First-principles data

| formula | space group | system | functional | hole mobility calculated with full matrix elements [cm2/V·s] |
|---|---|---|---|---|
| ZnBe3Se4 | I-42m | carriers: holes | full matrix elements in PBEsol, on HSE06's bands | 150 |
| ordered Ge₀.₇₅Si₀.₂₅ | P4̄m2 | - | full matrix elements in PBEsol, on HSE06's bands | 1800 |
| Rb3Au2Br | I4/mmm | - | full matrix elements in PBEsol, on HSE06's bands | 6 |
| Hf1 I2 | P6₃/mmc | carriers: holes | full matrix elements in PBEsol, on HSE06's bands | 5300 |